We ran DFT (r2SCAN) on interfacial N at coincident Mo(110)/Ru(0001) (most stable site, one solute atom per 1.05 nm², matched at 15:16 surface cells, rotated by 24.7°, Ru strained by 3% and 0.9%) (remark: an idealized interface, with no sites tried inside the Ru) and found that its shortest N-Mo distance from the solute is 1.97 angstrom, its net atomic charge of the N solute (Bader) is -1.55 e and its Voronoi cell volume of the N solute is 9.4 Å3.
When N at the Σ3 (111)[1-10] symmetric tilt grain boundary of bcc Mo (most stable solute configuration, Γ = 1/0.69 atoms/nm²) is calculated with DFT (r2SCAN), the shortest N-Mo distance from the solute is 2.11 angstrom, the net atomic charge of the N solute (Bader) is -1.50 e and the Voronoi cell volume of the N solute is 10.3 Å3.